gaseous YCl3(NCMe) (name: (acetonitrile)trichloroyttrium) was studied in ωB97X-D3(BJ), where its Hirshfeld charge on the Y atom equals 0.67 e, its Hirshfeld charge on each Cl atom equals -0.32 e and its Hirshfeld charge on the acetonitrile ligand equals 0.29 e. a supported Co_5 cluster on bare θ-TaN(0001), Ta-terminated (most stable configuration found, no reaction with the surface) was studied in RPBE (remark: the same calculation in r2SCAN+rVV10 missed its lab check), where its binding energy per atom against isolated adatoms (positive if bound) equals -0.04 eV, its energy to detach one atom as an isolated adatom equals 0.05 eV, its energy per atom relative to the bulk metal equals -0.04 eV, its binding energy per atom against free atoms (positive if bound) equals 4.39 eV and its energy to split into adsorbed clusters of 3 and 2 atoms equals 0.02 eV. Within ωB97M-V//ωB97X-D3(BJ), gaseous Ru(Me-amd)2(CO)2 (name: dicarbonylbis(N,N'-dimethylacetamidinato)ruthenium) is found to have a Ru 4d share of the extra electron's orbital in the relaxed anion of 63 %, a N 2p share of the extra electron's orbital in the relaxed anion of 16 %, a N 2s share of the extra electron's orbital in the relaxed anion of 6 %, a Ru 5s share of the extra electron's orbital in the relaxed anion of 6 % and a root-mean-square radius of the extra electron's orbital in the relaxed anion of 1.7 Å. Within ωB97M-V//ωB97X-D3(BJ), the reaction NbFCl3⁺(g) → NbCl3⁺(g) + F(g) (remark: not checked against measurements) is found to have a dissociation energy at 0 K of 5.63 eV. Within transition-state theory on HSE06-D3(BJ)//r²SCAN+rVV10, the reaction [C5H7O2]* + Mo(MeCp)(CO)2(NO) → [C5H7O2]Mo(MeCp)(CO)(NO)* + CO (Mo(MeCp)(CO)2(NO) = dicarbonyl(methylcyclopentadienyl)(nitrosyl)molybdenum) at a full inhibitor layer of acetylacetone (enol) (bound by Hacac + OH* → C5H7O2* + H2O; 3.6 per nm²) on amorphous Al2O3 with 7.2 OH/nm² (1.11 nm² supercell, gas pressure 10 Pa) (remark: not checked against measurements; an unconfirmed saddle; one patch of a glass that a learned potential made; the slab has a lower form; with estimated vibrations) is found to have a log10 of the net rate per site in s⁻¹, ignoring competing reactions (150 °C) of -18.0, a log10 of the net rate per site in s⁻¹, ignoring competing reactions (250 °C) of -15.1 and a log10 of the net rate per site in s⁻¹, ignoring competing reactions (350 °C) of -13.1. Within ωB97M-V//ωB97X-D3(BJ), gaseous HfBr⁺ (cation of: hafnium monobromide) (remark: spin-contaminated) is found to have a ground-state spin multiplicity of 1. Within ωB97M-V//ωB97X-D3(BJ), the gas-phase ion-pair formation e⁻ + Ti(NEtMe)3 → Ti(NEtMe)2⁺ (rearranged) + NEtMe⁻ + e⁻ (remark: not checked against measurements) is found to have a thermochemical threshold energy at 0 K of 8.17 eV. a head-to-tail 90° (101) domain wall in tetragonal PbTiO3 containing a substitutional F_O defect (+1 charge state, defect on the (0.5, 0.5, 0) site of the nonpolar parent phase's unit cell, one defect for every 89 Å² of wall) was studied in PBEsol on r²SCAN+rVV10 geometries (remark: not checked against measurements; a lower bound), where its barrier for the same area of wall without the defect equals 0.047 eV.